Calculated properties

compound  symmetry  case  method  remark  result
reaction Ru(hfac)2(CO)2* → Ru(CF3C(O)CC(CF3)O)(hfac)(CO)2* + H* on Ru(0001) precovered with 3.8 CO per nm²  -  1.59 nm² cell, hfac: hexafluoroacetylacetonate  RPBE//rev-vdW-DF2  the barrier may be too high, as the path starts above the reactants' lowest state; the reactant is unbound in this method, so this means little  transition-state energy relative to the adsorbed reactant 2.38 eV
AlN (aluminum nitride)  F-43m  under (111)[1-10] shear, all other stress components relaxed  PBEsol  -  shear component of the Cauchy stress at an imposed shear strain of 1.4% 1.15 GPa; shear component of the Cauchy stress at an imposed shear strain of 3.5% 2.82 GPa; shear component of the Cauchy stress at an imposed shear strain of 7% 5.36 GPa; shear component of the Cauchy stress at an imposed shear strain of 10.5% 7.44 GPa; shear component of the Cauchy stress at an imposed shear strain of 14% 9.00 GPa; shear component of the Cauchy stress at an imposed shear strain of 17.5% 10.1 GPa
supported Ti_4 cluster on a single layer of MoSe2  -  unreacted on the surface  PBEsol  the same calculation in r2SCAN+rVV10 missed its lab check; rests on an intact structure that is metastable against reacting with the surface  energy change on going from the flat-lying to the heaped or upright form -0.18 eV
Ta on Mo's site in free-standing monolayer MoS2 (2H) under 2% biaxial compression  -  -  rev-vdW-DF2  a lower bound, as the guest's own compounds aren't counted; not checked against measurements  formation energy at q = 0 under molybdenum-rich conditions with body-centered cubic tantalum as the Ta source -0.04 eV; formation energy at q = 0 under sulfur-rich conditions with body-centered cubic tantalum as the Ta source -2.68 eV
amorphous In-Ga-Zn oxide (In:Ga:Zn = 5:1:3)  -  O atom (of a hydroxyl; neighbours Zn at 2.06 Å (which has 4 O), Zn at 2.09 Å (4 O), In at 2.27 Å (4 O); H at 0.987 Å; 0.99 Å from the defect) at an O vacancy holding two H (charge +2; as one H on metal and a hydroxyl; the missing O was bonded to 2 In, 1 Ga and 1 Zn; nearest metals In at 2.2 Å, Zn at 2.2 Å, In at 2.3 Å, Ga at 2.3 Å and In at 3.4 Å)  HSE06 on r2SCAN geometries  such values missed their lab check; a learned potential made the glass  oxygen-17 quadrupolar coupling C_Q -4.87 MHz; electric-field-gradient (EFG) asymmetry η 0.29
Al3Sc (scandium trialuminide)  Pm-3m  vacancy-mediated migration of zirconium, from substitutional Zr on the Al sublattice plus an Al vacancy, the most stable pair having Zr on an Sc site  optB86b-vdW on r2SCAN geometries  the same calculation in r2SCAN missed its lab check; an upper bound  diffusion activation energy at constant vacancy concentration 0.94 eV
TaAl3  I4/mmm  D022 structure, in compression along [110], other stresses relaxed  r²SCAN  -  dilatation ΔV/V0 at an applied compressive strain of 0.8% -0.6 %; dilatation ΔV/V0 at an applied compressive strain of 2% -1.5 %; dilatation ΔV/V0 at an applied compressive strain of 4% -3.0 %; dilatation ΔV/V0 at an applied compressive strain of 6% -4.5 %; dilatation ΔV/V0 at an applied compressive strain of 8% -6.0 %; dilatation ΔV/V0 at an applied compressive strain of 10% -7.6 %
NiSi thermal ALD on Ni/Si-terminated NiSi(111) using sequential pulses of NiCl2(TMEDA), SiCl4 and H2  -  doses: 10 Pa for 2 s then 100 Pa for 10 s then 100 Pa for 10 s, with 5 s purges, tmeda: tetramethylethylenediamine  a mean-field microkinetic model on RPBE//rev-vdW-DF2 (worse than guessing on published processes)  this model missed its lab check; growth from the precursor alone may be false; the model has no sink for the precursor's carbon, so any that stays limits growth; some by-products' volatility is assumed; the precursor may be bound too weakly, as this method favours another spin; no growth of NiSi; that may be false, as this functional puts deposition too far uphill  net Ni deposition per ALD cycle at 300 °C 0.0059 atoms/nm²; net Si deposition per ALD cycle at 300 °C 0.00 atoms/nm²; net Ni deposition per ALD cycle at 400 °C 0.039 atoms/nm²; net Si deposition per ALD cycle at 400 °C 0.00 atoms/nm²
single quintuple layer of In2SeTe2 in the α-In2Se3 type with Te-In-Se-In-Te atomic sheets from the bottom  -  clamped-lattice coherent switching out of the fourfold-below, sixfold-above state, path coordinate s taken over all atoms  r2SCAN+rVV10  not checked against measurements  ΔV at s = 0.29 Å (vacuum above minus vacuum below) -1.13 V; ΔV at s = 0.58 Å (vacuum above minus vacuum below) -1.08 V; ΔV at s = 0.88 Å (vacuum above minus vacuum below) -1.02 V; ΔV at s = 1.18 Å (vacuum above minus vacuum below) -0.91 V; ΔV at s = 1.48 Å (vacuum above minus vacuum below) -0.77 V; ΔV at s = 1.78 Å (vacuum above minus vacuum below) -0.54 V
amorphous In-Zn mixed oxide with a molar In-to-Zn ratio of 2:1  -  O atom (bonded to 4 Zn; 3.65 Å from the defect) at interstitial H (charge +1; as a hydroxyl; nearest metals Zn at 2.4 Å, Zn at 2.5 Å, Zn at 2.5 Å, In at 2.8 Å and Zn at 2.9 Å)  HSE06 on r2SCAN geometries  such values missed their lab check; a learned potential made the glass  oxygen-17 quadrupolar coupling C_Q 2.14 MHz
AlCl3* → AlCl2* + Cl* on Ti-precovered, Al-terminated Al3Ti(110) (17.9 Ti/nm²)  -  slab area 1.4 × 10⁻¹⁴ cm² per cell  rev-vdW-DF2  this method missed its lab check on clean surfaces' barriers; the surface itself rearranges; the program warned about an electronic state  Ea,app (from the gas-phase reactant) -3.30 eV; ΔEa,app (covered − clean), with gas-phase reference states -1.48 eV
gaseous LaH(NMe2)2⁻  -  doublet, anion of: bis(dimethylamido)hydridolanthanum  ωB97X-D3(BJ)  -  distance between the central La atom and a coordinating H atom 2.240 Å; distance between the central La atom and a coordinating N atom 2.323 Å; smallest angle between La–H and La–N bonds at the same La atom 110 deg; largest hydrogen–lanthanum–nitrogen bond angle 111 deg; ∠N–La–N 109 deg
gaseous Mn(MeCp)(CO)  -  name: carbonyl(methylcyclopentadienyl)manganese  CCSD(T)//ωB97X-D3(BJ)  not checked against measurements; spin-contaminated  vertical ionization potential 6.34 eV; vertical electron affinity (VEA) 0.20 eV; adiabatic EA 0.67 eV; VDE of the anion 0.90 eV
hydroxylated hexagonal La2O3(0001) surface with 10.0 OH/nm²  -  reaction O-AlMe2* + H2O → O-AlMe(OH)* + CH4 (co-reactant's ligand exchange; following O-H* + AlMe3 → O-AlMe2* + CH4; the grafted Al is bonded to one O and one OH of the surface), slab model with a 1.20 nm² lateral cell  transition-state theory on ωB97M-V//r2SCAN+rVV10  r2SCAN+rVV10 missed its lab check on barriers; a higher saddle may lie on the way; the barrier may be largely the molecule's release from another site  base-10 logarithm of the per-site rate (s⁻¹, per free site) of barrier crossing from the gas at 1 Torr and 200 °C -0.5; base-10 logarithm of the per-site rate (s⁻¹, per free site) of barrier crossing from the gas at 1 Torr and 300 °C -0.1; base-10 logarithm of the per-site rate (s⁻¹, per free site) of barrier crossing from the gas at 1 Torr and 400 °C 0.2; log10 k (s⁻¹) for barrier crossing from the adsorbed state, 100 °C -2.0; log10 k (s⁻¹) for barrier crossing from the adsorbed state, 200 °C 1.1; log10 k (s⁻¹) for barrier crossing from the adsorbed state, 300 °C 3.2
bare zinc-blende ZnS(110)  -  etch step HCl(g) → Cl (on 1 Zn) + H (on 1 S), with the surface's Zn-S parted (HCl splitting its H-Cl bond, starting over Zn and S), 1.22 nm² cell  rev-vdW-DF2//r2SCAN+rVV10  not checked against measurements  reactant adsorption energy (negative if bound) -0.53 eV; reaction energy ΔEr (product relative to isolated reactants) -0.17 eV; E_product,min − E_reactants for the same dissociation, product bonding not necessarily as written -0.45 eV
Zn_Hf near the a-HfO2/a-InGaZnO4 interface  -  at a depth of 2.6 Å in amorphous HfO2 from interface 2, 6-fold coordinated by O  HSE06  one site in one model; a metastable level; includes a wider rearrangement of the stack; this method missed its lab check; includes rebonding  configuration coordinate displacement ΔQ for the 0/-1 transition 17.5 amu^½ Å
non-crystalline In–Ga–Zn oxide with [In]:[Ga]:[Zn] = 1:3:2  -  Zn atom (bonded to 4 O at 1.97 to 2.19 Å), pristine, quenched model 8  HSE06 on r2SCAN geometries  such values missed their lab check; a learned potential made the glass  ⁶⁷Zn quadrupole coupling constant (C_Q) 24.9 MHz
CuAl2 (copper dialuminide)  I4/mcm  unsupported (110) film with a thickness of 3.11 nm, made, ordered oxygen adsorption at 4.9 atoms/nm² on the upper face of a slab of 29 atomic planes, each side ending in Al initially 1.35 Å from the Al plane beneath, conduction along [1-1-1] at 300 K  r²SCAN  not checked against measurements  Sharvin conductance per unit width with EF shifted by -0.2 eV 23.6 G₀/nm; Sharvin conductance per unit width with EF shifted by -0.1 eV 24.7 G₀/nm; Sharvin conductance per unit width with EF shifted by +0.1 eV 24.3 G₀/nm; Sharvin conductance per unit width with EF shifted by +0.2 eV 25.1 G₀/nm
reaction Ir(EtCp)(cod)* + H* → Ir(cod)* + EtCpH* on Ir(100)  -  EtCpH: 1-ethylcyclopentadiene, cod: 1,5-cyclooctadiene  optB88-vdW//rev-vdW-DF2  the same calculation in rev-vdW-DF2 missed its lab check; the path may rise further; only an estimate, as no saddle converged  activation energy relative to the separately adsorbed reactants 0.45 eV
Ga vacancy in the interface region of an Al2O3 overlayer on Ga-terminated GaAs(001)  -  9.0 Å into the GaAs from interface 2, the lower cation-terminated (001) face of GaAs against Al2O3, at a site bonded to 4 As  HSE06  one site in one model  net spin magnetic moment in charge state -3 0.00 μ_B; shortest distance between As atoms on opposite sides of the vacancy, charge state -3 3.48 Å
theta-aluminium oxide  -  Hf(Al)–N(O), charge -1, spin 1/2, on the Al site with 6 O at a mean 1.93 Å and the O site with 4 Al at a mean 1.93 Å, about Cs symmetry, nucleus: O with 3 Al at 1.77 to 1.86 Å, 3.4 Å from the atom with the most spin  PBEsol on HSE06 geometries  -  isotropic hyperfine interaction with the oxygen-17 nucleus -41.0 MHz; anisotropic part b of the ¹⁷O hyperfine interaction (A∥ = a_iso + 2b) -3.25 MHz; ¹⁷O NQCC 2.74 MHz; N↑ − N↓ in the atom's Voronoi cell 0.050 electrons
beta-gallia  -  Fe(Ga)–H(i), Ga site with 6 O ligands, mean bond length 2.00 Å, net spin moment 4 μB when the charge is +2 and 5 μB when it is +1  r²SCAN  the pair isn't bound at some charges; the host also self-traps holes; from an extrapolated curve; such barriers missed their lab check, and real ones can be far lower  classical barrier for hole capture at charge state +1 (configuration-coordinate diagram) 0.17 eV; Marcus activation energy for hole capture by the defect in charge state +1 0.18 eV
non-crystalline In–Ga–Zn oxide with [In]:[Ga]:[Zn] = 10:1:1  -  O atom (neighbours In at 2.11 Å (which has 5 O), In at 2.15 Å (6 O), In at 2.23 Å (4 O), In at 2.38 Å (6 O); 1.89 Å from the defect) at an O vacancy (charge 0; the missing O was bonded to 3 In; nearest metals In at 2.1 Å, In at 2.2 Å, In at 2.8 Å, In at 3.6 Å and In at 3.6 Å)  r2SCAN ΔSCF  not checked against measurements; a learned potential made the glass; it may ionize in a larger cell; includes a lasting rearrangement of the glass  ΔEB(O 1s) with respect to the pristine-film O average 0.05 eV
4H-SiC  P63mc  Ti on Si's site next to a vacancy of C, in its lowest form at each charge  DD-r2SCAN  the spin is unsure; not checked against measurements  lowest eigenvalue of the elastic dipole tensor in charge state 0 (positive for lattice expansion) -8.2 eV; middle principal value of the elastic dipole tensor Pij at q = 0 (positive = expands the crystal) -2.1 eV; highest principal component of the elastic dipole tensor, P_max (charge state 0, positive for expansion of the host) 12.8 eV